Computed values

BaV2O6 (space group C222), electrons by HSE06 + spin-orbit coupling → thermoelectric power at 600 K and a carrier density of 1e+18 cm⁻³ -755 μV/K, thermoelectric power at 600 K and a carrier density of 1e+19 cm⁻³ -557 μV/K, thermoelectric power at 600 K and a carrier density of 1e+20 cm⁻³ -359 μV/K, thermoelectric power at 600 K and a carrier density of 1e+21 cm⁻³ -166 μV/K
GaF₃ (space group No. 63), conduction electrons by HSE06 + spin-orbit coupling → thermoelectric power at 600 K and a carrier density of 1e+18 cm⁻³ -495 μV/K, thermoelectric power at 600 K and a carrier density of 1e+19 cm⁻³ -299 μV/K, thermoelectric power at 600 K and a carrier density of 1e+20 cm⁻³ -125 μV/K
Au₂CaF₈ (space group No. 97), p-type conduction by r²SCAN + spin-orbit coupling → thermoelectric power at 600 K and a carrier density of 1e+18 cm⁻³ 844 μV/K, thermoelectric power at 600 K and a carrier density of 1e+19 cm⁻³ 646 μV/K, thermoelectric power at 600 K and a carrier density of 1e+20 cm⁻³ 448 μV/K, thermoelectric power at 600 K and a carrier density of 1e+21 cm⁻³ 251 μV/K
ScPSe₂S₂ (space group No. 2), conduction electrons by r²SCAN + spin-orbit coupling → thermoelectric power at 600 K and a carrier density of 1e+18 cm⁻³ -629 μV/K, thermoelectric power at 600 K and a carrier density of 1e+19 cm⁻³ -431 μV/K, thermoelectric power at 600 K and a carrier density of 1e+20 cm⁻³ -236 μV/K, thermoelectric power at 600 K and a carrier density of 1e+21 cm⁻³ -69 μV/K